Computed values

[HSE06 hybrid DFT] yttrium aluminum garnet (YAG) (remark: the highest of several): LO phonon at Γ = 861 cm⁻¹
[r2SCAN meta-GGA] wulfenite (PbMoO4) [I41/a] (remark: the highest of several in any direction): LO phonon at Γ = 893 cm⁻¹
[r2SCAN+rVV10] 2H-aluminum nitride (remark: the highest of several in any direction): LO phonon at Γ = 928 cm⁻¹; vs measured: zone-centre LO phonon = 888 cm⁻¹ (wurtzite, A1 (E parallel to c))
[r2SCAN+D3] perovskite potassium magnesium fluoride (remark: the highest of several): LO phonon at Γ = 579 cm⁻¹
[DFT (PBEsol)] K2CrO4 [Pnma] (remark: the highest of several in any direction): LO phonon at Γ = 977 cm⁻¹
[revPBE+D3] bromellite (beryllium oxide) (remark: the highest of several in any direction): LO phonon at Γ = 1100 cm⁻¹; vs measured: zone-centre LO phonon = 1095 cm⁻¹ (wurtzite (bromellite), A1)
[HSE06 hybrid DFT] wurtzite cadmium sulfide (remark: the highest of several in any direction): LO phonon at Γ = 297 cm⁻¹; vs measured: zone-centre LO phonon = 306.9 cm⁻¹ (wurtzite, single crystal, 77 K, E1, Raman scattering)
[MS2] rock-salt ytterbium monosulfide [Fm-3m] (remark: the same as its TO mode, since it is a metal in this method): LO phonon at Γ = 242 cm⁻¹; vs measured: zone-centre LO phonon = 276 cm⁻¹ (77 K, IR)
[revPBE+D3] cesium sulfate [Pnma] (remark: the highest of several in any direction): LO phonon at Γ = 1099 cm⁻¹
[B3LYP] manganese tungstate [P2/c] (remark: the highest of several in any direction): LO phonon at Γ = 886 cm⁻¹
[DFT (PBE)] cadmoselite (cadmium selenide) (remark: the highest of several in any direction): LO phonon at Γ = 190 cm⁻¹; vs measured: zone-centre LO phonon = 214 cm⁻¹ (wurtzite, E1, Raman spectroscopy)
[r2SCAN+D4] rock-salt europium selenide (remark: the same as its TO mode, since it is a metal in this method): LO phonon at Γ = 137 cm⁻¹; vs measured: zone-centre LO phonon = 182 cm⁻¹ (face centered cubic)
[r2SCAN+D4] K3YF6 [P21/c] (remark: the highest of several in any direction): LO phonon at Γ = 473 cm⁻¹
[B3LYP] olivine-type lithium nickel phosphate (remark: the highest of several in any direction): LO phonon at Γ = 1170 cm⁻¹
[vdW-DF-cx] rock-salt LaS [Fm-3m] (remark: the same as its TO mode, since it is a metal in this method): LO phonon at Γ = 270 cm⁻¹
[RPBE] rock-salt titanium nitride [Fm-3m] (remark: the same as its TO mode, since it is a metal in this method): LO phonon at Γ = 488 cm⁻¹
[revPBE+D3] chalcostibite CuSbS2 [Pnma] (remark: the highest of several in any direction): LO phonon at Γ = 364 cm⁻¹
[BLYP] potassium triniobate [Cmcm] (remark: the highest of several in any direction): LO phonon at Γ = 947 cm⁻¹
[r2SCAN+D3] ferroelectric sodium nitrite (remark: the highest of several in any direction): LO phonon at Γ = 1389 cm⁻¹
[r2SCAN+D4] t-sodium thiophosphate (remark: the highest of several in any direction): LO phonon at Γ = 564 cm⁻¹
[r2SCAN+D3] rutile zinc fluoride (remark: the highest of several in any direction): LO phonon at Γ = 513 cm⁻¹
[PBE0] rhombohedral chromium tribromide (remark: the highest of several in any direction): LO phonon at Γ = 319 cm⁻¹
[PBE+D3] YbTe [Fm-3m] (remark: the same as its TO mode, since it is a metal in this method): LO phonon at Γ = 126 cm⁻¹; vs measured: zone-centre LO phonon = 145 cm⁻¹ (IR)
[revPBE] iron phosphorus trisulfide [C2/m] (remark: the highest of several in any direction): LO phonon at Γ = 561 cm⁻¹
[r2SCAN meta-GGA] stibnite antimony trisulfide [Pnma] (remark: the highest of several in any direction): LO phonon at Γ = 350 cm⁻¹
[optB88-vdW] rock-salt europium telluride [Fm-3m] (remark: the same as its TO mode, since it is a metal in this method): LO phonon at Γ = 115 cm⁻¹; vs measured: EuTe (phase not stated): zone-centre LO phonon = 145 cm⁻¹ (1.8 K, resonant Raman scattering)
[B3LYP] neodymium gallate [Pnma] (remark: the highest of several in any direction): LO phonon at Γ = 620 cm⁻¹
[r2SCAN0] PtSe2 [P-3m1] (remark: it relaxed far from the starting structure; the highest of several in any direction): LO phonon at Γ = 248 cm⁻¹
[BLYP] calcite-type iron borate [R-3c] (remark: the highest of several in any direction): LO phonon at Γ = 1220 cm⁻¹
[B3LYP] tetragonal bismuth oxyiodide (remark: it relaxed far from the starting structure; the highest of several in any direction): LO phonon at Γ = 488 cm⁻¹
[r2SCAN+D4] delafossite CuInO2 [R-3m] (remark: the highest of several in any direction): LO phonon at Γ = 722 cm⁻¹
[revPBE] spinel ZnCr2S4 [Fd-3m] (remark: the highest of several): LO phonon at Γ = 363 cm⁻¹